Simulation summary

## moissanite-6H (carborundum), initial symmetry P63mc
PBE+D3 results
energy of formation: -0.30 eV per atom
expt.: formation enthalpy = -0.338 eV/atom (6H, 298 K)

## Sc3NiBC3 (space group No. 8)
LDA results
remark: doubtful: it includes the strain energy of another functional's geometry
energy of formation: -0.50 eV per atom

## Ga3AlS6 (space group No. 8)
SevenNet-0 (machine-learned potential) results
energy of formation: -0.70 eV per atom

## InAlB2N4 (space group P3m1)
LDA results
remark: doubtful: it includes the strain energy of another functional's geometry
energy of formation: -0.20 eV per atom

## HfSiC2 (space group Pm)
PBEsol results
remark: doubtful: it includes the strain energy of another functional's geometry
energy of formation: -0.16 eV per atom

## TiN (titanium(III) nitride)
WC results
energy of formation: -1.95 eV per atom
expt.: formation enthalpy = -336 kJ/mol (NaCl type, 298 K)

## Ca3PCl3 (space group No. 221)
PBEsol results
energy of formation: -2.08 eV per atom

## CoCuSi2 (space group Pmn21)
PBE results
energy of formation: -0.21 eV per atom

## Pb2STe (space group No. 156)
SCAN results
energy of formation: -0.45 eV per atom

## LaNiGe (space group No. 14)
PBE results
energy of formation: -0.70 eV per atom

## AgSbVO4 (space group No. 95)
PBE+U results
energy of formation: -1.53 eV per atom

## CdZn3O4 (space group No. 38)
PBE+D4 results
energy of formation: -1.30 eV per atom